ScCl3 + H2O2 → Sc(OOH)Cl2 + HCl (gas-phase protonolysis) was studied in ωB97M-V//ωB97X-D3(BJ) (remark: this method missed its lab check on transition metals' reaction enthalpies), where its 298 K reaction enthalpy equals -17.3 kJ mol⁻¹, its Gibbs free energy change for the reaction at 100 °C and 1 bar equals -13.7 kJ mol⁻¹, its Gibbs free energy change for the reaction at 200 °C and 1 bar equals -12.8 kJ mol⁻¹, its Gibbs free energy change for the reaction at 300 °C and 1 bar equals -12.2 kJ mol⁻¹ and its Gibbs free energy change for the reaction at 400 °C and 1 bar equals -11.6 kJ mol⁻¹. the gas-phase reaction IrCp(chd) + H2 → IrH(chd) + CpH (chd: 1,3-cyclohexadiene) was studied in PBE0-D3(BJ) (remark: not checked against measurements), where its ΔH_298K for the reaction equals 244.0 kJ mol⁻¹ and its reaction entropy ΔSr (298 K, 1 bar) equals 75 J/(mol K). the gas-phase protolysis SiCl(CH3)3 + HCOOH → Si(CH3)3(OCHO) + HCl was studied in PBE0-D3(BJ)//ωB97X-D3(BJ), where its 298 K reaction enthalpy equals 11.6 kJ mol⁻¹. Within PBE0-D3(BJ)//ωB97X-D3(BJ), the insertion TiBr4(g) + SiH2(g) → Ti(SiH2Br)Br3(g) (remark: the same calculation in ωB97M-V missed its lab check on transition metals' reaction enthalpies) is found to have a 298 K reaction enthalpy of -175.0 kJ mol⁻¹.